## Se [C2221]
r2SCAN+rVV10 results
mh* along c: 0.90 m_0
hole effective mass along the a axis: 0.94 m_0
mh* (∥ b): 1.2 m_0
expt.: Se (trigonal, P3121): hole mass = 1.4 m_e (density-of-states)

## MoZrB3 [Cmcm, No. 63]
r²SCAN results
electric field gradient Vzz at Zr: 2.57 ×10²¹ V/m²
η of the EFG at Zr: 0.42
magnitude of e²qQ/h at the Zr site: 10.9 MHz
highest ν_NQR(Zr): 3.18 MHz
electric field gradient Vzz at Mo: -6.93 ×10²¹ V/m²
η of the EFG at Mo: 0.72

## Al9Ca2Sr3 [R-3m, No. 166]
r²SCAN results
strontium 4d density of states at the Fermi energy per eV per strontium atom: 0.40
calcium 3d density of states at the Fermi energy per eV per calcium atom: 0.30
aluminum 3p density of states at the Fermi energy per eV per aluminum atom: 0.31

## CuBaP [P-6m2, No. 187]
r²SCAN results
real part of the dielectric function at 633 nm: 14
imaginary permittivity ε″ at 633 nm: 16